Computed values

Within DFT (PBE), the gallium zirconium titanium nitride Ga2Zr4TiN3 (R3m) is found to have a magnetic moment per atom of 0.00 μB per atom. Within DFT (PBE), the lithium calcium fluoride LiCa2F5 (C2/c) is found to have a crystal density of 3.09 g/cm3, a ΔE vs. competing phases of 37 meV/atom and an E_coh per atom of 5.04 eV/atom. Sr2Fe3O4Cl2 (I4/mmm) was studied in r2SCAN+U, where its crystal density equals 3.89 g/cm3 and its ΔE vs. competing phases equals 84 meV/atom. the molybdenum nickel phosphide MoNiP2 (P6_3/mmc) was studied in DFT (PBE), where its mean atomic volume equals 13.6 Å3/atom. Within HSE06 hybrid DFT, Ra2AcSbO6 (C2/m) is found to have a magnetic moment per atom of 0.00 μB per atom. Within DFT (PBE), Li2Ca5Ag intermetallic (P4/mmm) is found to have a crystal density of 2.07 g/cm3, a ΔE vs. competing phases of 30 meV/atom, an E_coh per atom of 1.99 eV/atom and a Fermi-level density of states of 0.96 per eV per atom. Within a fit to the RPA's screening (on r2SCAN's bands), Cd2P2Se6 (R-3) is found to have a screening wavenumber of 1.21 Å⁻¹. the cesium potassium sulfide CsKS3 (Cmc2_1) was studied in HSE06 hybrid DFT, where its calculated smallest direct band-gap energy Eg,dir equals 2.39 eV. ZrZn2Al intermetallic (P4/mmm) was studied in r2SCAN meta-GGA, where its heat of formation equals -0.43 eV/atom. HfMoO4(TeO3) (P3) was studied in r2SCAN+D4, where its magnetic moment per atom equals 0.00 μB per atom. Within DD-RSH-CAM, the lithium aluminum phosphide Li3AlP2 (I-42d) is found to have a calculated band-gap energy of 2.42 eV. As measured, Li3AlP2 (orthorhombic, Cmce) has a band gap of 2.75 eV (approximate value). the copper antimonide CuSb (P6_3/mmc) was studied in r2SCAN+rVV10, where its heat of formation equals 0.03 eV/atom. Within r2SCAN meta-GGA, Ni2Sb3Te (P2_1) is found to have a magnetic moment per atom of 0.00 μB per atom. CaPd3P2 (P-3m1) was studied in r2SCAN meta-GGA, where its mean atomic volume equals 17.1 Å3/atom. Within PBEsol+DMFT at 600 K with a fixed double counting, paramagnetic, Ti3TlH3 (Pm-3n) (double counting: fixed, kelvin: 600) is found to have a gap in the paramagnetic DMFT spectral function of 0.0 eV, a DMFT mass enhancement of 1.5, a Sommerfeld coefficient γ per formula unit from DMFT of 19.3 mJ/(mol K²), a largest screened local moment along one axis from paramagnetic DMFT of 0.3 Bohr magnetons and a max. local √⟨m_z²⟩ (DMFT) of 1.65 Bohr magnetons. Within r2SCAN meta-GGA, YbZnIn (P63/mmc) is found to have a mean atomic volume of 22.6 Å3/atom.